Ti6AgAl (P-6m2, no. 187)
functional: MS1
remark: doubtful: it includes the strain energy of another functional's geometry
E_form: -0.10 eV per atom

Sr2CdP2 (Cmc21, no. 36)
functional: PET-MAD-S 1.6 (machine-learned potential)
E_form: -1.10 eV per atom

KBeP (P-6m2, no. 187)
functional: DFT-HSE06
remark: doubtful: it includes the strain energy of another functional's geometry
E_form: -0.49 eV per atom

CaMgIn2I6 (Pm, no. 6)
functional: DFT (LDA)
remark: doubtful: it includes the strain energy of another functional's geometry
E_form: -1.24 eV per atom

VIrAl2 (P4/mmm, no. 123)
functional: SCAN
E_form: -0.64 eV per atom

PoAlGaS4 (I-4, no. 82)
functional: r2SCAN+D4
E_form: -0.83 eV per atom

Cu3C (R-3c, no. 167)
functional: DFT (LDA)
remark: doubtful: it includes the strain energy of another functional's geometry
E_form: 0.65 eV per atom

MgSc2Zn (P4mm, no. 99)
functional: vdW-DF2
E_form: -0.15 eV per atom

RbKLiAs (P21/m)
functional: optB86b-vdW
E_form: -0.49 eV per atom

YNiP2 (I-4m2, no. 119)
functional: r2SCAN+rVV10
E_form: -1.18 eV per atom

Sn2Sc2Te5 (P-3m1, no. 164)
functional: r2SCAN+rVV10
E_form: -0.87 eV per atom

RbCsZn2As2 (P-3m1, no. 164)
functional: r2SCAN+D3(BJ)
remark: doubtful: it includes the strain energy of another functional's geometry
E_form: -0.56 eV per atom

Cd2PtO4 (Pbam)
functional: optB86b-vdW
E_form: -1.04 eV per atom

GaAl3BAs5 (R3m, no. 160)
functional: PET-OMat-S (machine-learned potential)
E_form: -0.23 eV per atom

GeSiC2 (R3m, no. 160)
functional: DFT (LDA)
E_form: 0.06 eV per atom

Fr2Cs6Te3Se (Fmm2, no. 42)
functional: PET-MAD-S 1.6 (machine-learned potential)
E_form: -1.24 eV per atom